Task: estimate the rev-vdW-DF2 result for monoclinic InAsTe3 (P21/m, no. 11).
Answer: formation enthalpy -0.12 eV per atom

Q: What does DFT-HSE06 give for monoclinic ScNb3O9 (P21/m, no. 11)?
A: The formation enthalpy is -2.87 eV per atom.

Task: estimate the r2SCAN+rVV10 result for orthorhombic Sr3CuGe2 (Pnma, no. 62).
Answer: formation enthalpy -0.52 eV per atom

Q: What does DFT-r2SCAN give for hexagonal Pt3B (P6322, no. 182)?
A: The formation enthalpy is -0.19 eV per atom.

Q: What does r2SCAN+rVV10 give for monoclinic SmHfF7 (P21, no. 4)?
A: The formation enthalpy is -4.28 eV per atom.

Q: What does DFT-r2SCAN give for TlCu4Te3 (P4/mmm)?
A: The formation enthalpy is -0.11 eV per atom.

Q: What does r2SCAN+rVV10 give for tetragonal SrRhSn4 (I4/mcm, no. 140)?
A: The formation enthalpy is -0.46 eV per atom.

Task: estimate the DFT-r2SCAN result for hexagonal ZnZr6N4 (P63/mmc, no. 194).
Answer: formation enthalpy -1.42 eV per atom

Q: What does DFT-r2SCAN give for Ta2N3 (P21/m) (no spin)?
A: The formation enthalpy is -1.24 eV per atom.

Q: What does vdW-DF-cx give for trigonal Bi2Sn2S5 (P-3m1, no. 164)?
A: The formation enthalpy is -0.43 eV per atom.

Task: estimate the DFT-r2SCAN result for triclinic Zr15TaO32 (P1, no. 1).
Answer: formation enthalpy -3.68 eV per atom

Q: What does r2SCAN0 give for Ba3SrO4 (Pm-3m)?
A: The formation enthalpy is -2.77 eV per atom.

Task: estimate the DFT-HSE06 result for tetragonal Ag16Ga8AlB7Se32 (I-4, no. 82).
Answer: formation enthalpy -0.40 eV per atom

Task: estimate the r2SCAN+U+rVV10 result for monoclinic TiV2O6 (Cm, no. 8).
Answer: formation enthalpy -2.65 eV per atom

Task: estimate the r2SCAN+rVV10 result for monoclinic La6Ir2O (P21/c, no. 14).
Answer: formation enthalpy -1.11 eV per atom

Task: estimate the DFT-r2SCAN result for triclinic CrSi23O48 (P1, no. 1).
Answer: formation enthalpy -2.94 eV per atom

Task: estimate the r2SCAN+rVV10 result for KVO3 (Pbcm).
Answer: formation enthalpy -2.57 eV per atom
Experimentally, it has a formation enthalpy of -1170 kJ/mol (orthorhombic).

Task: estimate the DFT-HSE06 result for triclinic Sr7Mn4InSb4O24 (P1, no. 1).
Answer: formation enthalpy -2.16 eV per atom

Q: What does DFT-r2SCAN give for Y2HfN (Immm)?
A: The formation enthalpy is -0.92 eV per atom.

Task: estimate the r2SCAN+rVV10 result for monoclinic MgSb4Se7 (C2/m, no. 12).
Answer: formation enthalpy -0.47 eV per atom

Q: What does r2SCAN+rVV10 give for VCd16Sn15As24P8 (P1)?
A: The formation enthalpy is -0.17 eV per atom.

Task: estimate the DFT-r2SCAN result for cubic Laves phase PrPt2.
Answer: formation enthalpy -1.11 eV per atom

Q: What does DFT-r2SCAN give for rhombohedral Ta2Nb5Co6 (R-3m, no. 166)?
A: The formation enthalpy is -0.10 eV per atom.

Task: estimate the DFT-r2SCAN result for orthorhombic SrMg5Au2 (Immm, no. 71).
Answer: formation enthalpy -0.46 eV per atom

Task: estimate the r2SCAN+rVV10 result for orthorhombic VWAsP (Pmn21, no. 31).
Answer: formation enthalpy -0.50 eV per atom

Q: What does DFT-r2SCAN give for Mg7Au2In (I4/mmm)?
A: The formation enthalpy is -0.35 eV per atom.

Task: estimate the DFT-r2SCAN result for tetragonal PrNi2GeP (P4/nmm, no. 129).
Answer: formation enthalpy -0.84 eV per atom

Q: What does DFT-r2SCAN give for rhombohedral Co3Al3Si (R-3m, no. 166)?
A: The formation enthalpy is -0.41 eV per atom.

Q: What does DFT-r2SCAN give for tetragonal LiPb3 (I4/mmm, no. 139)?
A: The formation enthalpy is -0.14 eV per atom.

Q: What does r2SCAN+rVV10 give for tetragonal LiNpSb2 (P4/nmm, no. 129)?
A: The formation enthalpy is -0.78 eV per atom.

Q: What does r2SCAN+rVV10 give for triclinic KSn(SO4)F (P-1, no. 2)?
A: The formation enthalpy is -1.96 eV per atom.

Q: What does DFT-r2SCAN give for monoclinic VW23Rh48 (Pm, no. 6)?
A: The formation enthalpy is -0.27 eV per atom.